DFT results

IrAlSi (space group Cmce), (101) surface by DFT-r2SCAN => specific surface energy 1.59 J m-2
Be4GeO6 (space group P3), carriers: electrons by a model fitted to full electron-phonon transport (PBEsol, on bands fitted to HSE06's) => optimized power factor S²σ for electron doping (directional mean, model calibrated on full matrix elements) 5.5 μW/(cm K²)
half-Heusler HfRhSb (space group F-43m), gap: HSE06, wavelength: 248, period: 100, width: 30, height: 150 by Meep, on r²SCAN with the gap of HSE06 => WGP extinction ratio at 248 nm 42.2 dB, pass-axis transmittance of the wire grid at 248 nm 36 %
Ga2TlNaTe4 (space group P4/mcc), temperature: 600, bands: hse06, doping: 21 by r²SCAN's bands fitted to HSE06's (with spin-orbit coupling) => E_g used (HSE06+SOC, < 0 for band overlap) 1.24 eV
LaZnPO (space group P4/nmm) by r²SCAN with independent particles and HSE06's gap, at long wavelengths => static birefringence Δn (IPA) 0.185, static refractive index in the independent-particle approximation 2.83
V2AgLuTe4 (space group P21/m) by DFT-HSE06 => calculated E_g (direct) 1.75 eV
PtSnO4 (space group Pmn21) by DFT-HSE06 => calculated band gap 3.16 eV
Sn2AlRbGe3 (space group P42/mmc) by DFT-r2SCAN => E_f -0.07 eV/atom
half-Heusler BiIrHf(331) slab (space group F-43m) by r²SCAN+rVV10 => specific surface energy 1.91 J m-2
TaO(PO4) (tantalum oxyphosphate) (space group P4/n) by DFT-r2SCAN => ion-clamped dielectric constant (r²SCAN) 3.77
ThB2C (space group R-3m), spin-orbit: if heavy by Ziman's formula (on r²SCAN's electron-phonon coupling, with PBEsol's spin-orbit correction) => phonon-limited TCR at room temperature (r2SCAN, including any SOC correction) 0.461 % per K
Mg2SnTe4 (space group I-4), (001) surface by r²SCAN+rVV10 => specific surface energy 0.44 J m-2